First-principles data

| Crystal | System | Theory | Remark | Cu 2p3/2 core-level binding energy (CLBE, Fermi-level reference, aligned to one measured peak) [eV] | Copper 2p3/2 core-electron binding energy shift (ΔCEBE) from the same level in the substrate [eV] |
|---|---|---|---|---|---|
| adsorbate-free Cu(111) | surface Cu atom (bonded to 9 Cu, and to C of the adsorbate; 0.1 Å above the adsorbate-free surface's top heavy atom) beside reacted LaCp3 (split into C10H10La (on Cu) and C5H5 (on Cu)), surface coverage 1.14 nm⁻² | RPBE ΔSCF on r2SCAN+rVV10 geometries | its lab check passed, but had no case like this; other products may be lower | 932.75 | -0.06 |